crystal	space group	case	method	computed lowest direct bandgap [eV]
Tl₅BiTe₄	-	(110)-cut slab, ~9 Å thick, indexed on the ordered crystal's axes, outermost Tl replaced by In	HSE06	1.197
beta-B₂O₃	No. 36	-	HSE06	10.84
(010)-oriented monoclinic K₄ThO₄ surface	No. 12	slab thickness = 5.6 Å	r2SCAN	0.905
NaLiBe2P2	P-3m1	(11-20) surface, 9.1 Å film	HSEsol	2.017